S-covered Au(100) at a coverage of 3.0 S atoms/nm², starting from the clean surface, reaction S(g) → S(surface), cell area 1.34 nm² by RPBE//r²SCAN+rVV10 (remark: r2SCAN+rVV10 missed its lab check) => mean reaction energy (from zero up to this coverage) -3.19 eV
N-covered W(110) at a coverage of 14.2 N atoms/nm², starting from the clean surface, reaction 1/2 N2(g) → N(surface), cell area 0.85 nm² by RPBE//r²SCAN+rVV10 (remark: r2SCAN+rVV10 missed its lab check; a rebuilt layer, which a real surface needn't reach) => mean reaction energy (from zero up to this coverage) -0.92 eV, mean reaction energy (from 10.6 per nm² up to this coverage) -0.14 eV